First-principles data

optB88-vdW//rev-vdW-DF2 predicts that the reaction SiH3Cl* → SiH3* + Cl* on Si-terminated IrSi(011) (axes b < a < c) precovered with 4.4 PF3 per nm² (1.57 nm² cell) (remark: not checked against measurements; an adsorbed state may be short-lived) has an energy change of the surface reaction, each species adsorbed on its own of -0.40 eV.
RPBE//rev-vdW-DF2 gives the surface dissociation step SiH2I* + * → SiH2* + I* on Si/Ti-terminated Ti5Si3(0001) (remark: not checked against measurements; the program warned about an electronic state) an energy change of the surface reaction, each species adsorbed on its own of -0.86 eV.